Computed values

GGA-PBEsol predicts that Ag in Fm-3m has a c44 of 53.60 GPa, a ν_VRH of 0.366, a speed of sound (longitudinal, polycrystalline) of 3.933 km/s, a shear sound speed (polycrystalline) of 1.808 km/s and an elastic Debye temperature θD of 237.5 K. Experimentally, Ag (Fm-3m) has a C44 of 45.5 GPa (single crystal, 298 K), a Poisson's ratio of 0.37 (fcc), a longitudinal speed of sound of 3600 m/s, or 3.6 km/s (typical value), a transverse speed of sound of 1590 m/s (from measured elastic properties) and a Debye temperature of 225 K (fcc, bulk value).